rev-vdW-DF2 with spin-orbit coupling run on van der Waals heterostructure of monolayer InSe on polar monolayer Al2Te3 (α-In2Se3 structure), commensurate 1×1 on 1×1 cell with the polar layer strained, on reversal of that layer's dipole to point toward InSe instead of away (remark: not checked against measurements; rough, as the gap is nearly or fully closed) finished: Δ[⟨φ⟩(InSe atoms) − ⟨φ⟩(polar-layer atoms)] = 1.005 V
HSE06 on r2SCAN+rVV10 geometries run on van der Waals heterostructure of monolayer InSe on polar monolayer Ga2Te3 (α-In2Se3 structure), commensurate 1×1 on 1×1 cell with the polar layer strained, on reversal of that layer's dipole to point toward InSe instead of away (remark: not checked against measurements) finished: Δ[⟨φ⟩(InSe atoms) − ⟨φ⟩(polar-layer atoms)] = 0.908 V